PET-OMat-S (machine-learned potential) run on Cd2MnS3 [P63mc, no. 186], +2% biaxial strain in the (11-20) plane (remark: not the ground state) finished: lowest q = 0 optical phonon frequency ν_opt (minus sign if imaginary) = 25.66 cm-1
r2SCAN run on Ca4Zn [I4/mmm, no. 139] finished: lowest q = 0 optical phonon frequency ν_opt (minus sign if imaginary) = 67.20 cm-1
Stillinger-Weber (force field) run on Cd2HgS2Te [P3m1, no. 156] finished: lowest q = 0 optical phonon frequency ν_opt (minus sign if imaginary) = 47.36 cm-1
vdW-DF2 run on K4ZnSb2 [R-3m, no. 166] finished: lowest q = 0 optical phonon frequency ν_opt (minus sign if imaginary) = 23.60 cm-1
PBEsol run on CuHg2InSe4 [I-4] finished: lowest q = 0 optical phonon frequency ν_opt (minus sign if imaginary) = 29.13 cm-1
optB88-vdW run on D022 NbAl3 [I4/mmm], -2.4% biaxial strain in the (110) plane finished: lowest q = 0 optical phonon frequency ν_opt (minus sign if imaginary) = 169.1 cm-1
PET-MAD-S 1.6 (machine-learned potential) run on C15 TaV2 [Fd-3m, no. 227], +0.8% biaxial strain in the (111) plane finished: lowest q = 0 optical phonon frequency ν_opt (minus sign if imaginary) = 143.3 cm-1
PBEsol run on KLiMgO2 [C2/m, no. 12] finished: lowest q = 0 optical phonon frequency ν_opt (minus sign if imaginary) = 63.40 cm-1
PBEsol run on B1 GaN, +3% biaxial strain in the (110) plane (remark: doubtful: two programs disagree under PBEsol) finished: lowest q = 0 optical phonon frequency ν_opt (minus sign if imaginary) = -32.98 cm-1
r2SCAN run on HfTaNbC2 [Imm2, no. 44], +2% biaxial strain in the (001) plane finished: lowest q = 0 optical phonon frequency ν_opt (minus sign if imaginary) = 116.0 cm-1
PBEsol run on ZrPSe [Immm, no. 71] finished: lowest q = 0 optical phonon frequency ν_opt (minus sign if imaginary) = 114.7 cm-1
PBEsol run on HfRh4Zn2Ga [P4/mmm] finished: lowest q = 0 optical phonon frequency ν_opt (minus sign if imaginary) = 110.5 cm-1, ab-plane electron-phonon resistivity at room temperature = 8.438 μΩ cm, phonon contribution to the c-axis resistivity at room temperature = 7.482 μΩ cm, λe-ph = 0.090, average distance an electron travels between collisions at room temperature = 32.36 nm
MACE-MPA-0+D3(BJ) (machine-learned potential) run on InTe [C2/m, no. 12], on the lattice of InSe finished: lowest q = 0 optical phonon frequency ν_opt (minus sign if imaginary) = 23.74 cm-1
PBEsol+D4 run on MgSe [P42/mnm, no. 136], -0.8% biaxial strain in the (100) plane finished: lowest q = 0 optical phonon frequency ν_opt (minus sign if imaginary) = 22.36 cm-1, mean clamped-ion dielectric constant = 4.571, long-wavelength index of refraction (isotropic average) = 2.138; vs lab value: unstrained MgSe (phase not stated): refractive index = 2.42 (at 589 nm); unstrained MgSe (rock salt, Fm-3m): electronic permittivity = 5.9
MACE-MPA-0 (machine-learned potential) run on Ba3Mg3AsN2H3 [R3, no. 146] finished: lowest q = 0 optical phonon frequency ν_opt (minus sign if imaginary) = 46.16 cm-1
PET-OMat-S (machine-learned potential) run on MnAlGe [I4mm] finished: lowest q = 0 optical phonon frequency ν_opt (minus sign if imaginary) = 223.8 cm-1